{"formula": "zinc-blende InP", "sg": "F-43m", "case": "O on P's site next to interstitial H, charge +2", "xc": "r2SCAN", "Bader charge of In (mean over 2 atoms 2.4 Å from the defect's centre) [e]": 0.96, "Bader charge of In (one atom 2.9 Å from the defect's centre) [e]": 0.81, "Bader charge of P (mean over 2 atoms 3.3 Å from the defect's centre) [e]": -0.83, "Bader charge of P (one atom 3.4 Å from the defect's centre) [e]": -0.83, "Bader charge of In (one atom 3.9 Å from the defect's centre) [e]": 0.83, "Bader charge of In (mean over 2 atoms 4.0 Å from the defect's centre) [e]": 0.83}
{"formula": "c-indium oxide", "case": "rhodium at the indium position, charge 0, on the In site with 6 O at 2.18 Å, atom: In with 6 O at 2.14 to 2.22 Å, 3.3 Å from the defect", "xc": "r2SCAN", "Bader charge of In (ground state) [e]": 1.92, "change in the Bader charge of In (from the perfect crystal) [e]": -0.01}
{"formula": "gallium phosphide", "sg": "F-43m, No. 216", "case": "In_Ga at the (111) intrinsic stacking fault, q = 0", "xc": "r2SCAN (VASP)", "Bader charge of In (on the site nearest the fault plane) [e]": 0.9, "shortest In-P distance (on the site nearest the fault plane) [Å]": 2.509, "displacement of In off its site (on the site nearest the fault plane) [Å]": 0.00, "Bader charge of In (far from the fault) [e]": 0.9, "shortest In-P distance (far from the fault) [Å]": 2.503, "displacement of In off its site (far from the fault) [Å]": 0.00}
{"formula": "bare Mo(110)", "case": "In atom (bonded to 3 C, and to 3 Mo of the surface) of intact adsorbed InMe3, coverage 0.89 per nm²", "xc": "r2SCAN on r2SCAN+rVV10 geometries", "remark": "partly dissociated, with a bond stretched by over 18%; at best metastable, as a reacted form is lower", "Bader charge of In (ground state) [e]": 0.74, "Bader charge of In (with the core hole, counting its charge) [e]": 0.88, "adsorbate's gain of Bader electrons with the core hole (which overstates the charge transfer)": 0.82}
{"formula": "In adatom on a free-standing 1H-MoS2 monolayer with a single top-side S vacancy, biaxially stretched by 4%", "case": "relaxed adsorption configuration, approached from below", "xc": "r2SCAN+rVV10", "Bader charge of In [e]": 0.72, "Hirshfeld moment of In [μB]": 0.00, "net spin moment [μB]": 1, "shortest In-S distance [Å]": 2.83, "shortest In-Mo distance [Å]": 3.56}
{"formula": "zincite (zinc oxide)", "case": "magnesium–indium complex (Mg_Zn–In_Zn), charge +1, atom: In with 4 O at 2.06 to 2.07 Å, part of the defect", "xc": "r2SCAN", "Bader charge of In (ground state) [e]": 1.80}
{"formula": "InGaZnO4", "sg": "P2/m", "case": "W on In's site next to interstitial O, Ga and Zn ordered in rows, charge +1, on the In site with 6 O at 2.17 to 2.23 Å, atom: In with 5 O at 2.08 to 2.28 Å, 2.1 Å from the defect", "xc": "r2SCAN", "Bader charge of In (ground state) [e]": 1.90, "change in the Bader charge of In (from the perfect crystal) [e]": -0.04}
{"formula": "clean Si(100)-p(2×2) surface with asymmetric dimers", "case": "In atom (in CH3In; bonded to C, and to 2 Si of the surface) of reacted InMe3 (split into CH3In (on Si) and 2 × CH3 (on Si)), coverage 0.85 × 10¹⁴ cm⁻²", "xc": "r2SCAN on r2SCAN+rVV10 geometries", "remark": "other products may be lower", "Bader charge of In (ground state) [e]": 0.69, "Bader charge of In (with the core hole, counting its charge) [e]": 0.77, "adsorbate's gain of Bader electrons with the core hole (which overstates the charge transfer)": 0.75}
{"formula": "clean Ru(0001) surface", "case": "In atom (in C2H6In; bonded to 2 C, and to 3 Ru of the surface) of the adsorbed product of the step InMe3 → InMe2* + Me*, coverage 0.99 × 10¹⁴ cm⁻²", "xc": "r2SCAN on r2SCAN+rVV10 geometries", "remark": "the product may have lower forms", "Bader charge of In (ground state) [e]": 0.85, "Bader charge of In (with the core hole, counting its charge) [e]": 0.94, "adsorbate's gain of Bader electrons with the core hole (which overstates the charge transfer)": 0.89}
{"formula": "tetragonal rutile tin dioxide", "case": "niobium–indium complex (Nb_Sn–In_Sn), charge 0, atom: In with 6 O at 2.10 to 2.25 Å, part of the defect", "xc": "r2SCAN", "Bader charge of In (ground state) [e]": 2.01}
{"formula": "added In atom in a-Ta4N5", "case": "inserted into the largest voids, then relaxed, average over sites", "xc": "r2SCAN", "remark": "a learned potential made the glass", "Bader charge of In (at rest) [e]": 0.43, "Bader volume of In (at rest) [Å³]": 17.9, "magnetic moment of In (at rest) [μB]": 0.0, "distance from In to its nearest atom (at rest) [Å]": 2.35}
{"formula": "one In atom on free-standing graphene with a divacancy rebuilt as three pentagons and three heptagons", "case": "where it lands", "xc": "r2SCAN+rVV10", "Bader charge of In [e]": 0.65, "Hirshfeld moment of In [μB]": 0.00, "net spin moment [μB]": 0, "shortest In-C distance [Å]": 2.57}